Within r2SCAN, TiMnCuBe3 (space group R3m) is found to have a largest atomic magnetic moment of 2.53 μ_B, a saturation magnetic polarisation Js of 0.00 T, a magnitude of the spin polarization at the Fermi level of 0.0 % and a min(E_non-FM) − EFM of -107 meV per magnetic atom.

the sodium bismuth fluoride Na₂BiF₆ (space group P4₂/mnm, no. 136) was studied in r2SCAN, where its largest atomic magnetic moment equals 0.14 μ_B.

Sr2NiRhO6 (space group Fm-3m) was studied in r2SCAN, where its largest atomic magnetic moment equals 1.69 μ_B, its saturation magnetic polarisation Js equals 0.00 T and its min(E_non-FM) − EFM equals -2 meV per magnetic atom.

Within r2SCAN, RbMnSb2 (space group P4/nmm) is found to have a largest atomic magnetic moment of 4.08 μ_B, a saturation magnetic polarisation Js of 0.00 T, a magnitude of the spin polarization at the Fermi level of 0.0 % and a min(E_non-FM) − EFM of -138.6 meV per magnetic atom.

Mn₂Li₃GeP (space group P4mm, no. 99) was studied in PBE, where its largest atomic magnetic moment equals 3.13 μ_B, its saturation magnetic polarisation Js equals 0.00 T, its magnitude of the spin polarization at the Fermi level equals 0.0 % and its min(E_non-FM) − EFM equals -132 meV per magnetic atom.

Within r2SCAN, the sodium iron oxide Na₃FeO₄ (space group P2/c, no. 13) is found to have a largest atomic magnetic moment of 2.31 μ_B, a saturation magnetic polarisation Js of 0.00 T and a min(E_non-FM) − EFM of -35 meV per magnetic atom.

KCrOCl4 (space group I4) was studied in r²SCAN+U, where its largest atomic magnetic moment equals 0.84 μ_B, its saturation magnetic polarisation Js equals 0.06 T and its min(E_non-FM) − EFM equals 0.0 meV per magnetic atom.

the thallium chromium molybdenum oxide TlCrMo₂O₈ (space group P-3, no. 147) was studied in r2SCAN, where its largest atomic magnetic moment equals 2.33 μ_B, its saturation magnetic polarisation Js equals 0.00 T and its min(E_non-FM) − EFM equals -1 meV per magnetic atom.

the beryllium vanadium fluoride Be₂V₃F₁₃ (space group R-3m, no. 166) was studied in r²SCAN+U (remark: the magnetic order is undecided), where its largest atomic magnetic moment equals 1.54 μ_B, its saturation magnetic polarisation Js equals 0.19 T and its min(E_non-FM) − EFM equals 0.0 meV per magnetic atom.

CsGdS2 (space group P63/mmc) was studied in PBE, where its largest atomic magnetic moment equals 6.89 μ_B, its saturation magnetic polarisation Js equals 0.00 T and its min(E_non-FM) − EFM equals -4 meV per magnetic atom.

Within r²SCAN+U, the lithium chromium fluoride LiCrF₃ (space group Cc, no. 9) is found to have a largest atomic magnetic moment of 3.12 μ_B, a saturation magnetic polarisation Js of 0.82 T and a min(E_non-FM) − EFM of 3 meV per magnetic atom.

Fe5Co4Ga (space group P4/mmm) was studied in r2SCAN, where its largest atomic magnetic moment equals 3.09 μ_B, its saturation magnetic polarisation Js equals 0.00 T, its magnitude of the spin polarization at the Fermi level equals 0.0 % and its min(E_non-FM) − EFM equals -12 meV per magnetic atom.

Within r²SCAN+U, RbMnF5 (space group P4/m) is found to have a largest atomic magnetic moment of 2.44 μ_B, a saturation magnetic polarisation Js of 0.00 T and a min(E_non-FM) − EFM of -8 meV per magnetic atom.

Within r²SCAN+U+rVV10, CoCrO₄H₂ (space group Pmc2₁, no. 26) is found to have a largest atomic magnetic moment of 2.41 μ_B, a saturation magnetic polarisation Js of 0.00 T and a min(E_non-FM) − EFM of -13 meV per magnetic atom.

the Mg-Mn-Ni compound MgMnNi₄ (space group F-43m, no. 216) was studied in r2SCAN, where its largest atomic magnetic moment equals 4.01 μ_B, its saturation magnetic polarisation Js equals 0.95 T, its magnitude of the spin polarization at the Fermi level equals 56 % and its min(E_non-FM) − EFM equals 32 meV per magnetic atom.

Within r²SCAN+U, CoBaTeO₆ (space group C2/c, no. 15) is found to have a largest atomic magnetic moment of 0.96 μ_B, a saturation magnetic polarisation Js of 0.00 T and a min(E_non-FM) − EFM of -1 meV per magnetic atom.